Calculated properties

Within r²SCAN, CsSiTe₃ in P1̄ (remark: without LO-TO splitting) is found to have a highest phonon wavenumber at q = 0 (without LO–TO splitting) of 391 cm⁻¹.
HgAsP in R3m was studied in GGA-PBEsol, where its a equals 3.396 Å, its density equals 7.112 g/cm^3 and its ⟨dNN⟩ equals 2.713 Å.
Within GGA-PBEsol, Zr₂N₂Se in P6₃/mmc (+1% biaxial strain in the (0001) plane) is found to have a volume per atom of 15 Å^3/atom.
Within r²SCAN, AgRhS2 in R3m is found to have an E − E(R3̄m) of 40.33 meV/atom.
Within HSE06, GeBi2Se4 in R-3m (at 0.5 GPa) is found to have a theoretical energy band gap of 0.8 eV.
Within optB88-vdW, ZrTe in P4/nmm (+2.4% biaxial strain in the (001) plane) (remark: without LO-TO splitting) is found to have a highest phonon wavenumber at q = 0 (without LO–TO splitting) of 187 cm⁻¹.
AgCo4Sn in F-43m was studied in GGA-PBEsol, where its lowest zone-centre optic mode frequency (negative when imaginary) equals 117.1 cm⁻¹.
Within HSE06+D3(BJ), CuC₄N₂H₄Cl₂ in C2/m (remark: without LO-TO splitting) is found to have a highest phonon wavenumber at q = 0 (without LO–TO splitting) of 3261 cm⁻¹.
YAgS₂ in P3m1 was studied in CAM-B3LYP, where its theoretical energy band gap equals 6.0 eV.
Within r²SCAN, HgPb3S4 in P-43m (remark: doubtful: the gap is so narrow that the bands may be inverted) is found to have an orientationally averaged effective hole mass (harmonic average) of 0.830 m₀.
MgCdGe₂As₄ in I4̄ was studied in GGA-PBEsol (remark: doubtful: the gap is so narrow that the bands may be inverted), where its effective mass of electrons equals 0.03 m₀.
Within GGA-PBEsol, HfZr₂TiN₄ in Pmm2 is found to have a lowest zone-centre optic mode frequency (negative when imaginary) of 138.5 cm⁻¹, an electron-phonon interaction constant lambda of 0.766 and a mean free path of electrons at 300 K of 4.366 nm.
Within optB88-vdW, AgCuSb in P4/nmm is found to have a density of states N(E) averaged over approximately EF ± 0.4 eV of 0.328 states/eV per atom.
BaSiF6 in R-3m (+1% uniaxial strain along [0001]) was studied in GGA-PBEsol (remark: without LO-TO splitting), where its highest phonon wavenumber at q = 0 (without LO–TO splitting) equals 697 cm⁻¹.
HfNbGe₂ in R3̄m was studied in GGA-PBEsol, where its volume per atom equals 18 Å^3/atom.
PdPt₂Bi₂ in R3̄m (-1% biaxial strain in the (0001) plane) was studied in HSE06, where its theoretical energy band gap equals 0.0 eV.